SiO2 on 4H-SiC(11-20), Si atom (bonded to 4 O at 1.61 to 1.63 Å; 5.4 Å into the amorphous SiO2 from the interface) in a stack; PBEsol ΔSCF on HSE06 geometries (remark: atoms' shifts narrowly missed their lab check; one small model of the interface; the frozen core made Si's shifts 12% too large in test molecules; includes this model's interface dipole); silicon 2p binding energy minus its average over the interior of the 4H-SiC 2.48 eV; initial-state part of the Si 2p XPS chemical shift, measured from the mean peak position inside the 4H-SiC 0.86 eV; electronic relaxation contribution to the Si 2p BE shift from the average over interior silicon atoms of the 4H-SiC 1.62 eV
amorphous In-Ga-Zn-O (In:Ga:Zn = 5:1:3), In atom (bonded to 6 O; 2.38 Å from the defect) at an O vacancy (charge +2; the missing O was bonded to 4 In; nearest metals In at 2.2 Å, In at 2.4 Å, In at 2.4 Å, In at 2.4 Å and Zn at 3.6 Å); r2SCAN meta-GGA (remark: not checked against measurements; a learned potential made the glass; without the cell's charged background, about 0.2 eV higher per unit of positive charge; with the core hole its sign may differ); initial-state ΔBE(In 1s) vs. the In mean in the defect-free film 0.00 eV; change in the atom's initial-state In 1s binding energy on introducing the defect 0.16 eV
the (21-32) twin boundary in AlB2-type TiB2; RPBE (remark: not checked against measurements); GBE (grain boundary energy) 3.342 J/m2
ZrCl4 adsorption complex on fully NH-terminated TiN(111), the NH sitting in the following N layer positions, molecular adsorbate, areal density 1.08 nm⁻²; r2SCAN+rVV10 (remark: an idealized termination); shortest bond length between an Zr atom of the adsorbate and an N atom of the surface 2.31 angstrom; closest H···Cl hydrogen-bonding contact, surface N-H as donor 2.16 angstrom; largest Zr-Cl bond length change upon adsorption 0.190 angstrom